Calculated properties

Task: estimate the hybrid DFT (HSE06) result for In on C's site in C in Fd-3m (charge +1, spin 1, about C3v symmetry, nucleus: C with 4 C at 1.52 to 1.55 Å, 2.28 Å from the atom with the most spin, mean of 6 alike).
Answer: ¹³C isotropic hyperfine parameter a_iso 11.6 MHz, anisotropic ¹³C HFC A_aniso (A∥ = A_iso + 2A_aniso) 2.80 MHz, spin density integrated over the atom's Voronoi cell 0.040 electrons, local s-channel spin population (PAW-sphere projection) 0.004 electrons and spin-up minus spin-down p occupation in the atom's PAW sphere 0.027 electrons

Q: What does ωB97M-V//ωB97X-D3(BJ) give for the gas-phase reaction SiBr(OH)3 + H2O → Si(OH)4 + HBr?
A: The Eckart tunneling correction factor for the highest transition state at 100 °C is 1, the Eckart tunneling correction factor for the highest transition state at 200 °C is 1, the Eckart tunneling correction factor for the highest transition state at 300 °C is 1 and the Eckart tunneling correction factor for the highest transition state at 400 °C is 1.